{"compound": "CuPm", "space_group": "Cmcm", "system": "(111)-oriented surface", "method": "DFT (r2SCAN)", "specific surface energy [J/m2]": 1.02}
{"compound": "Zn2Si2AsP3", "space_group": "C2", "method": "GW (G0W0@HSE06)", "calculated energy band gap [eV]": 2.19}
{"compound": "CoF₆Zn", "space_group": "R3̄", "method": "DFT (r2SCAN)", "formation energy from the elements [eV per atom]": -2.11}
{"compound": "AsCdK", "space_group": "P4/nmm", "method": "r²SCAN+rVV10", "crystal density [g/cc]": 4.65, "decomposition energy ΔEd (compound minus competing phases) [meV atom⁻¹]": -116, "crystal binding energy relative to isolated atoms [eV per atom]": 2.33}
{"compound": "NiSO4", "space_group": "Cmcm", "system": "(112) surface", "method": "r²SCAN+U", "specific surface energy [J/m2]": 0.65}
{"compound": "Ag₃O₁₂V₄", "space_group": "P1", "method": "r²SCAN+U", "B0 [GPa]": 71}
{"compound": "La4MgMo2O12", "space_group": "P-1", "method": "hybrid DFT (HSE06)", "net spin moment [μB per atom]": 0.00}
{"compound": "NiRh₅Zn₆", "space_group": "Immm", "method": "DFT (r2SCAN)", "formation energy from the elements [eV per atom]": -0.41}
{"compound": "CdP₄Si₂Zn", "space_group": "I4̄", "method": "a learned potential, Reuss's bound at 300 K, on a structure that the potential relaxed and DFT didn't", "MLIP-predicted bulk modulus (Reuss average) at room temperature [GPa]": 89.6}
{"compound": "BTa", "space_group": "Cmcm", "method": "DFT (r2SCAN)", "rigidity modulus [GPa]": 228, "elastic modulus (E) [GPa]": 547}
{"compound": "Fe3Sn4", "space_group": "C2/m", "system": "(311) surface", "method": "DFT (r2SCAN)", "E_vac − EF [eV]": 4.31}
{"compound": "Ag₂HgSe₄Si", "space_group": "I4̄2m", "method": "DFT (r2SCAN)", "B0 [GPa]": 53}
{"compound": "LaThH4", "space_group": "I41/amd", "method": "the RPA on the volume (on r²SCAN's orbitals)", "volume in the random-phase approximation [Å³/atom]": 13.99}
{"compound": "AgBiPd₂", "space_group": "Fm3̄m", "method": "r²SCAN+rVV10", "B0 [GPa]": 129}
{"compound": "Bi₂CoTi₄", "space_group": "I4/mcm", "method": "r²SCAN+DMFT at 600 K with a fixed double counting, paramagnetic", "energy gap from paramagnetic DMFT [eV]": 0.0, "effective mass enhancement from dynamical mean-field theory": 1.32, "instantaneous local moment from dynamical mean-field theory [Bohr magnetons]": 1.631, "long-time μ_loc (DMFT) [Bohr magnetons]": 0.20}
{"compound": "B₃O₆Sc", "space_group": "Ibam", "method": "diffusion Monte Carlo on cohesion (with LDA's fixed nodes)", "cohesive energy E_coh from diffusion quantum Monte Carlo [eV per atom]": 6.75}